compound, symmetry, system, functional, remark, result
Y₃ScAl₄, P4/mmm, "Sn at the Al position (8-fold site), site fraction 1/16", r2SCAN meta-GGA, -, unit-cell edge length a 3.538 Å; lattice constant c 14.43 Å; average distance from the impurity site to the 8 nearest atoms 3.169 Å; volumetric strain based on volume per atom 1.105 %
(001) Mn₂Co surface, I4₁/amd, thickness t = 5.2 Å, r2SCAN meta-GGA, not the ground state, N(E) within ~0.2 eV of EF 0.559 states/eV per atom; spin polarisation of the electronic states near the Fermi level -21.15 %; maximum atom-resolved spin moment 4.138 μ_B